Calculated properties

| formula | system | method | remark | isotropic ⁷³Ge hyperfine constant [MHz] | anisotropic ⁷³Ge hyperfine coupling constant b (A∥ = a + 2b) [MHz] |
|---|---|---|---|---|---|
| zinc-blende SiGe | P-H pair (P_Si–Hᵢ), an ordered alloy, charge +1, spin 1/2, about C3v symmetry, nucleus: Ge with 1 H at 1.85 Å and 3 Si at 2.36 Å, with the most spin | PBEsol on HSE06 geometries | this charge is never the stable one; the isotropic part lacks core polarization | -19.4 | -16.3 |